Simulation summary

We ran r²SCAN on Ac4Bi2MgO4 [I4/mmm] and found that its rigidity modulus is 38 GPa and its Young's modulus (Y) is 96 GPa.
When RbBaZnIO6 [F-43m] is calculated with r²SCAN, the rigidity modulus is 33 GPa and the Young's modulus (Y) is 91 GPa.
When Hf4Sn2N3 [R-3m] is calculated with r²SCAN, the rigidity modulus is 53 GPa and the Young's modulus (Y) is 142 GPa.
We ran r2SCAN+U+rVV10 on Li2Ni6O7 [R-3m] and found that its rigidity modulus is 102 GPa and its Young's modulus (Y) is 258 GPa.
We ran r2SCAN+U on V2O5 [Cc] and found that its rigidity modulus is 25 GPa and its Young's modulus (Y) is 60 GPa.
When Mg3Ni4P4 [Immm] is calculated with r²SCAN, the rigidity modulus is 69 GPa and the Young's modulus (Y) is 178 GPa.
We ran r²SCAN on TaW [Cmmm] and found that its rigidity modulus is 77 GPa and its Young's modulus (Y) is 209 GPa.
We ran r²SCAN on Cd2TeS [Pna21] and found that its rigidity modulus is 15 GPa and its Young's modulus (Y) is 42 GPa.
We ran r²SCAN on V2GeAs3 [C2/m] and found that its rigidity modulus is 82 GPa and its Young's modulus (Y) is 197 GPa.
We ran r²SCAN on ZrTiNb2N5 [Cm] and found that its rigidity modulus is 146 GPa and its Young's modulus (Y) is 364 GPa.
When CaMgSe2 [Fd-3m] is calculated with r2SCAN+rVV10, the rigidity modulus is 39 GPa and the Young's modulus (Y) is 96 GPa.
We ran r²SCAN on Sr15GeO16 [R3m] and found that its rigidity modulus is 51 GPa and its Young's modulus (Y) is 127 GPa.
We ran r²SCAN on BaFe7Sc15InS32 [Cm] and found that its rigidity modulus is 31 GPa and its Young's modulus (Y) is 82 GPa.
We ran r2SCAN+rVV10 on SiH2S [Amm2] and found that its rigidity modulus is 10 GPa and its Young's modulus (Y) is 26 GPa.
We ran r2SCAN+rVV10 on Cs4CaI6 [R-3c] and found that its rigidity modulus is 7 GPa and its Young's modulus (Y) is 18 GPa.
When GdBi10CrGe12Te36 [C2] is calculated with r2SCAN+rVV10, the rigidity modulus is 13 GPa and the Young's modulus (Y) is 33 GPa.